Compound & Symmetry & System & Theory & Remark & Result \\
\hline
amorphous In-Ga-Zn oxide (In:Ga:Zn = 1:1:4) & - & O atom (bonded to 4 Zn; 3.43 Å from the defect) at an O vacancy (charge +2; the missing O was bonded to 4 Zn; nearest metals Zn at 1.9 Å, Zn at 2.0 Å, Zn at 2.2 Å, Zn at 2.5 Å and Zn at 3.4 Å) & r2SCAN & such values missed their lab check; a learned potential made the glass; includes a lasting rearrangement of the glass; the sign means little, as η is near 1 & ¹⁷O C_Q -2.17 MHz; quadrupolar asymmetry 0.92 \\
unpassivated IrO2(110) surface & - & etch step *OH + *OH → *O + H2O(g) (H2O forming from OH and a neighbouring OH; once the site has reacted with 2 HBr), 1.20 nm² cell & r2SCAN+rVV10 & not checked against measurements; the initial surface may have a lower form & energy of reaction to the adsorbed products, desorption energy not included 1.48 eV \\
Ru (ruthenium) & P63/mmc, no. 194 & Os replacing Ru at the 1/3⟨11-20⟩(0001) edge dislocation, Burgers vector 1/3⟨11-20⟩, line along ⟨1-100⟩, glide plane (0001), one defect per 9.3 Å of line & PBEsol & - & distance between Os and its closest neighboring atom in the bulk 2.63 Å; net charge on the osmium atom from Löwdin population analysis, in the bulk 0.24 e \\
(CH3)3CNH2* → (CH3)3CNH* + H* on Mo(110) precovered with 8.0 Cl/nm² & - & 1.12 nm² cell & optB88-vdW//rev-vdW-DF2 & the same calculation in rev-vdW-DF2 missed its lab check on clean surfaces' barriers; the layer rearranges into a higher form than its reference, and a lower one may exist & forward barrier Ea,fwd, referenced to the adsorbed reactant 1.27 eV; apparent activation barrier, referenced to the gas-phase reactant 0.79 eV; difference in gas-referenced transition-state energy between the covered and clean surfaces (covered − clean) 1.44 eV \\
gas-phase ligand exchange between In(CH3)3 and TiCl4 to form In(CH3)2Cl and Ti(CH3)Cl3 & - & - & ωB97X-D3(BJ) & - & entropy of reaction at 298 K and 1 bar 5.8 J/(mol K); ΔZPE_rxn 0.5 kJ mol⁻¹ \\
monoclinic HfO2(-111) bearing 2.3 terminal OH and 2.3 bridging OH per nm² (hydroxylated) & - & reaction O-H* + GeCl4 → O-GeCl3* + HCl (first ligand exchange), 1.31 nm² cell & r2SCAN+rVV10 & not checked against measurements & E(pre-reaction complex) − E(surface) − E(gas-phase reactant) -1.53 eV; E(separated products) − E(separated reactants) at the best site found -0.88 eV \\
wurtzite-structure AlN containing 25 at.% magnesium and 25 at.% tin relative to total cations & - & stress-free, one quasi-random Al24Mg12Sn12N48 cell, uniform polarization reversal through the layered hexagonal structure & PBEsol & not checked against measurements & energy barrier for polarization reversal 182.1 meV per formula unit; energy offset of the reversed-polarization state from the starting state, without dopant migration 1.2 meV per formula unit; Ps = ΔP/2 along the c axis 120.8 μC/cm² \\
layered Ruddlesden-Popper perovskite Sr4Ti3O10 & - & (001) film clamped to the lattice of LaNiO3, space group Cmce, the ideal Ruddlesden-Popper cell's axes a ≤ b & PBEsol & the same calculation in PBEsol on the r2SCAN+rVV10 structure missed its lab check; the Ruddlesden-Popper cell can't hold tilts that may lower it & optical dielectric constant ε_opt (E ∥ a) 5.81; clamped-ion permittivity along the b axis 5.81; ε∞ (E ∥ c) 5.45 \\
H adsorbed on the Al/Sc-terminated Al3Sc(111) surface with 10.3 preadsorbed Sc atoms per nm² & - & 1.16 nm² cell & r2SCAN+rVV10//rev-vdW-DF2 & the same calculation in rev-vdW-DF2 missed its lab check on clean surfaces; may include the slab's own magnetism; the program warned about an electronic state & H2(g)-referenced formation energy -1.13 eV; change in adsorption energy relative to the clean surface (positive = weaker binding) -0.63 eV \\
H3PO4 attack on a Ti(OH)3-OTi(OH)3 cluster representing TiO2 with Ti–O bond rupture in aqueous medium & - & 2 further explicit waters, etchant at 1 mol/L, a path on which the metal first binds the new group & PBE0-D3(BJ)/SMD//B3LYP-D4 & this method missed its lab check; B3LYP-D4 and ωB97M-V disagree, so the saddle may be misplaced; the metal has fewer neighbors than in many solids, so may react far more easily than its film; the metal may hold too few waters; ωB97M-V's barriers on metals are below measured ones; forms with a further bridge, which can be much lower, were left out & overall free-energy barrier ΔG‡ (25 °C, largest climb from the reactants or any earlier minimum, even an off-pathway one) 55.9 kJ mol⁻¹; log10 k (Eyring, per bond, k in s⁻¹, 25 °C, 1 M etchant) 3.0 \\
O diffusion in the Σ9 symmetric tilt grain boundary of fcc Au with (221) boundary plane and [1-10] tilt axis & - & - & r2SCAN & this method missed its lab check & Em of interstitial O along [1-10] 0.17 eV; Em of interstitial O along [11-4] 0.65 eV \\
gas-phase ligand exchange Ti(CH3)2Cp2 + AlCl3 → Ti(CH3)2CpCl + AlCpCl2 & - & - & ωB97X-D3(BJ) & - & S(TS) − ΣS(isolated starting reactants) at 298 K and 1 bar for step 1 of 2 on the singlet path -166.9 J/(mol K); vibrational zero-point term in H(TS) − H(separated reactants) for elementary step 1 of 2 along the singlet route -5.0 kJ mol⁻¹ \\